Calculations on an InAs/In$_{0.1875}$Al$_{0.8125}$As$_{0.6875}$Sb$_{0.3125}$ heterostructure (substrate: InP(001)) with HSE06 + spin-orbit coupling yield a conduction band step from the first layer to the second layer of 1.12 eV, a valence band step from the second layer to the first layer of 0.179 eV, a calculated energy gap of the first layer of 0.319 eV and a calculated energy gap of the second layer of 1.62 eV.

With r2SCAN+rVV10 with HSE06 band edges, we obtain for NaCl(100) on LiCoO2(10-14) a valence band step from the substrate to the film of -2.09 eV and a conduction band step from the substrate to the film of 0.343 eV.

With r2SCAN+rVV10 with HSE06 band edges, we obtain for the YPO$_4$(100)–Pd(001) interface a Φ$_{Bn}$ of 4.20 eV.

With HSE06 + spin-orbit coupling, we obtain for a GaP$_{1-x}$Sb$_x$ (x = 0.625)/InP heterostructure (substrate: In$_{0.0625}$Ga$_{0.9375}$As(110)) a conduction band step from the first layer to the second layer of -0.124 eV, a valence band step from the second layer to the first layer of 0.795 eV, a calculated energy gap of the first layer of 0.714 eV and a calculated energy gap of the second layer of 1.39 eV.

Calculations on I41/amd SrCu2O2(100) on C2/c SnNb2O6(100) with r2SCAN+rVV10 with HSE06 band edges yield a valence band step from the substrate to the film of 0.728 eV and a conduction band step from the substrate to the film of 1.34 eV.

Calculations on a SrF$_2$(111) (Fm$\bar{3}$m)/GaAs(111)B (F$\bar{4}$3m) junction, coincidence cell 2 with r2SCAN+rVV10 with HSE06 band edges yield a valence band step from the substrate to the film of -5.43 eV and a conduction band step from the substrate to the film of 2.33 eV.

With r2SCAN+rVV10 with HSE06 band edges, we obtain for LaZn$_5$(10$\bar{1}$0) (P6/mmm) deposited on CdCl$_2$(0001) (R$\bar{3}$m), coincidence cell 2 (remark: this method failed a lab check: a barrier's change between two metals on one substrate) a Φ$_{Bn}$ of 0.396 eV and a Φ$_{Bp}$ of 4.47 eV.

With r2SCAN+rVV10 with HSE06 band edges, we obtain for Pt(111) (Fm$\bar{3}$m) deposited on AgAlTe$_2$(101) (I$\bar{4}$2d) (remark: this method failed a lab check: a barrier's change between two metals on one substrate) a Φ$_{Bn}$ of 1.40 eV and a Φ$_{Bp}$ of 0.567 eV.